{"compound": "ZnSiTeO₆", "space_group": "P-31c, no. 163", "method": "r2SCAN", "energy spacing of the two uppermost valence bands [eV]": 0.00}
{"compound": "K4MgBr6", "space_group": "R-3c", "method": "r²SCAN+rVV10", "energy spacing of the two uppermost valence bands [eV]": 0.00}
{"compound": "C₇H₁₅ClN₂O", "space_group": "P2₁, no. 4", "method": "r²SCAN+rVV10", "energy spacing of the two uppermost valence bands [eV]": 0.00}
{"compound": "NH₄BPO₄F", "space_group": "P2₁3, no. 198", "method": "r2SCAN", "energy spacing of the two uppermost valence bands [eV]": 0.00}
{"compound": "FrPbF5", "space_group": "Imma", "method": "r2SCAN", "energy spacing of the two uppermost valence bands [eV]": 0.06}
{"compound": "Na2Sn2Ge2O7", "space_group": "P-3", "method": "r2SCAN", "energy spacing of the two uppermost valence bands [eV]": 2.08}
{"compound": "MoH₂Br₈", "space_group": "C2/m, no. 12", "method": "r²SCAN+rVV10", "energy spacing of the two uppermost valence bands [eV]": 0.00}
{"compound": "Li₃RbS₂", "space_group": "C2/m, no. 12", "method": "r2SCAN", "energy spacing of the two uppermost valence bands [eV]": 0.09}
{"compound": "RhPSe", "space_group": "P21/c", "method": "r2SCAN", "energy spacing of the two uppermost valence bands [eV]": 0.46}
{"compound": "K₃B₁₂H₁₂I", "space_group": "R-3m, no. 166", "method": "r2SCAN", "energy spacing of the two uppermost valence bands [eV]": 0.00}
{"compound": "GaNaTe₂", "space_group": "I4/mcm, no. 140", "method": "r²SCAN+rVV10", "energy spacing of the two uppermost valence bands [eV]": 0.25}
{"compound": "Bi₂IrCoHf₂", "space_group": "Pm, no. 6", "method": "r2SCAN", "energy spacing of the two uppermost valence bands [eV]": 0.00}
{"compound": "C₃H₂K₂O₅", "space_group": "P2₁/c, no. 14", "method": "r²SCAN+rVV10", "energy spacing of the two uppermost valence bands [eV]": 0.00}
{"compound": "AgNaK₂F₄", "space_group": "P2/m, no. 10", "method": "r2SCAN", "energy spacing of the two uppermost valence bands [eV]": 0.00}
{"compound": "Cs2Se5", "space_group": "C2/m", "method": "r²SCAN+rVV10", "energy spacing of the two uppermost valence bands [eV]": 0.35}
{"compound": "BaCs₃Ge₂Cl₉", "space_group": "P-3m1, no. 164", "method": "r²SCAN+rVV10", "energy spacing of the two uppermost valence bands [eV]": 2.07}